Computed values

compound, symmetry, theory, result
Fe2Si3, P-4c2, r²SCAN, computed direct band gap 0.38 eV
Cu2MnS3, C2/m, r²SCAN, electronic DOS at the Fermi energy 0.41 per eV per atom
ZrCoCu, Cmcm, r²SCAN, electronic DOS at the Fermi energy 0.73 per eV per atom
Ca4AuGe3, Pmm2, r²SCAN, average volume per atom 25.1 Å^3/atom
Sc4HfAg, P4/mmm, r²SCAN, avg. Bader charge (Sc) 0.78 e; avg. Bader charge (Hf) -1.50 e; avg. Bader charge (Ag) -1.62 e
ErIr3B2, P6/mmm, r²SCAN, single-crystal elastic constant C11 482 GPa; single-crystal elastic constant C12 134 GPa; single-crystal elastic constant C13 209 GPa; single-crystal elastic constant C33 356 GPa; single-crystal elastic constant C44 137 GPa
Rb2Pa2PuSe6, C2/m, r²SCAN+rVV10, avg. Bader charge (Rb) 0.81 e; avg. Bader charge (Pa) 2.06 e; avg. Bader charge (Pu) 1.59 e; avg. Bader charge (Se) -1.22 e
Ni(NO3)2·2H2O, P2_1/c, r²SCAN+U+rVV10, EFG tensor eigenvalue Vzz for Ni -4.60 ×10²¹ V/m²; η of the EFG at Ni 0.08; magnitude of the Ni quadrupole coupling constant 18.0 MHz; highest ν_NQR(Ni) 9.03 MHz; EFG tensor eigenvalue Vzz for N 1.01 ×10²¹ V/m²; η of the EFG at N 0.67